Simulation summary

rigid-ion Morse (force field) predicts that tetragonal SnSrO3 (space group No. 140) has a relative total energy (Imma phase taken as zero) of 0.13 meV per atom.
LDA gives ScTaPd6 (space group P4/mmm) (+3% uniaxial strain along [001]) (remark: doubtful) a density of electronic states g(E) within roughly 0.2 eV on either side of the Fermi level of 0.224 states/eV per atom.
r2SCAN gives MoW2TaSe8 (space group No. 156) (remark: doubtful: it includes the strain energy of another functional's geometry) a formation energy per atom of -0.71 eV/atom.
LDA predicts that FeB-type TiSi (space group No. 62) has a density of electronic states g(E) within roughly 0.2 eV on either side of the Fermi level of 0.291 states/eV per atom.
optB88-vdW gives a two-dimensional structure of ZnCdCl4 a valence band maximum below the vacuum level of 8.16 eV.
PBE+D3(BJ) predicts that 3R-MoSe2 (space group No. 160) (-3% isotropic strain within the (0001) plane) has a cell length a of 3.185 Å, a c-axis length of 19.34 Å, a crystallographic density D_x of 7.443 g cm⁻³, an avg. NN distance r_NN of 2.511 Å, a d_min(Se–first shell) of 2.510 Å and a longest center-to-vertex distance in the Se coordination polyhedron of 2.512 Å. In the lab, unstrained MoSe2 (2H, P63/mmc) shows a density of 6.9 g/cm³. In the lab, unstrained MoSe2 (3R, R3m) shows a = 3.292, c = 19.392 Å.
PBEsol gives Sr2HfTiO6 (space group Pmm2) (-2.4% biaxial strain in the (001) plane) a strain energy of 15.66 meV per atom and an average in-plane normal stress (+ tensile, − compressive) of -7.567 GPa.
LDA predicts that ScBN2 (space group No. 187) (cell parameters taken from AlBN2) has a density of electronic states g(E) within roughly 0.2 eV on either side of the Fermi level of 0.440 states/eV per atom and a Fermi velocity averaged over the Fermi surface of 2.736 10⁵ m/s.
PBEsol predicts that L11 CuNi (ε_[0001] = +1.5%, uniaxial) has an atomic volume of 10.9 A^3/atom.
SevenNet-0 (machine-learned potential) predicts that Ru2SrBaO6 (space group No. 123) (ε_[110] = -1%, uniaxial) has a strain energy of 0.636 meV per atom and a uniaxial stress (tension positive) of -1.546 GPa.
PBE gives MgCdSSe (space group No. 156) (+1.5% isotropic strain within the (0001) plane) a cell length a of 4.290 Å, a c-axis length of 6.743 Å, a crystallographic density D_x of 3.827 g cm⁻³, an avg. NN distance r_NN of 2.534 Å, a d_min(Mg–first shell) of 2.467 Å and a longest center-to-vertex distance in the Mg coordination polyhedron of 2.603 Å.
PBE predicts that AlBN2 (space group P3m1) (at 5 GPa) has a cell length a of 2.839 Å, a c-axis length of 9.342 Å, a crystallographic density D_x of 3.351 g cm⁻³, an avg. NN distance r_NN of 1.656 Å, a d_min(B–first shell) of 1.517 Å and a longest center-to-vertex distance in the B coordination polyhedron of 1.720 Å.
PBEsol predicts that ZnMgO2 (space group No. 115) (pressurized to 4 GPa) has a static dielectric constant of 7.1.
MACE-MPA-0 (machine-learned potential) predicts that InB4N5 (space group No. 160) (remark: doubtful: it relaxed to a cell whose proportions differ from the given one's by over 8%) has a formation energy per atom of -0.55 eV/atom.
r2SCAN gives Ge3Si3N8 (space group No. 44) (+0.75% isotropic strain within the (100) plane) a directionally averaged hole effective mass (harmonic mean) of 0.763 m₀, a strain energy of 1.956 meV per atom and an average in-plane normal stress (+ tensile, − compressive) of 5.074 GPa.
PET-MAD-S 1.6 (machine-learned potential) predicts that Si4Ge3Sn (space group No. 8) has an atomic volume of 22.8 A^3/atom.
HSE06@PBE predicts that Ga3InS4 (space group No. 156) (+1% isotropic strain within the (0001) plane) has a calculated energy band gap of 1.98 eV.
PBEsol gives VTaGe2Si2 (space group No. 8) a crystallographic density D_x of 8.371 g cm⁻³, an avg. NN distance r_NN of 2.608 Å, a cell length a of 8.760 Å, a b-axis lattice constant of 3.245 Å, a c-axis length of 6.510 Å and an interaxial angle β in the conventional cell of 111.7 °.
r2SCAN predicts that Bi4KO6I (space group No. 191) has a formation energy per atom of -1.22 eV/atom.
PBEsol predicts that Ag2SrSi2 (space group No. 139) (-1% isotropic strain within the (001) plane) has a lattice strain Δd/d_0 of the (001) planes of 0.881 %.
LDA gives TaSbS5 (space group No. 107) a density of electronic states g(E) within roughly 0.2 eV on either side of the Fermi level of 0.428 states/eV per atom.
MACE-MPA-0 (machine-learned potential) gives TiW2HfO8 (space group No. 10) (remark: doubtful: it relaxed to a cell whose proportions differ from the given one's by over 8%; without LO-TO splitting) a highest-frequency Γ mode without LO–TO splitting of 671 cm-1.
PBE gives AlFeBi2O6 (space group No. 148) (-2% isotropic strain within the (0001) plane) a largest local magnetic moment (spin contribution) of 3.978 μ_B, a strain energy of 10.53 meV per atom and an average in-plane normal stress (+ tensile, − compressive) of -6.936 GPa.
PBEsol predicts that SnZnCr4C2 (space group No. 187) has a crystallographic density D_x of 7.460 g cm⁻³, an avg. NN distance r_NN of 2.149 Å, a cell length a of 2.926 Å, a c-axis length of 12.49 Å and a mean distance between the tin site and the 12 closest atoms of 2.854 Å.
LDA predicts that ReTe2 (space group No. 205) has a density of electronic states g(E) within roughly 0.4 eV on either side of the Fermi level of 0.976 states/eV per atom and a relative total energy (R3m phase taken as zero) of -3.89 meV per atom.
PBE gives Cu4ScY3 (space group No. 229) (+1.5% isotropic strain within the (001) plane) an atomic volume of 20.5 A^3/atom.
rev-vdW-DF2 predicts that W2Se3S (space group No. 8) (+1.6% isotropic strain within the (001) plane) has an atomic volume of 20.5 A^3/atom.
WC gives W3Sb7 (space group No. 229) a density of electronic states g(E) within roughly 0.4 eV on either side of the Fermi level of 0.808 states/eV per atom.
vdW-DF-cx predicts that CsCl-type RuTa has a formation energy per atom of -0.25 eV/atom.
r2SCAN gives Ta2Si2CGe3 (space group Cmm2) (at 4 GPa) a density of electronic states g(E) within roughly 0.4 eV on either side of the Fermi level of 0.378 states/eV per atom.
WC predicts that CuGaO2 (space group P3m1) (remark: doubtful: it includes the strain energy of another functional's geometry) has a formation energy per atom of -1.08 eV/atom.
AM05 gives Co2NBr (space group No. 156) a net magnetization of 0.28 μB per atom.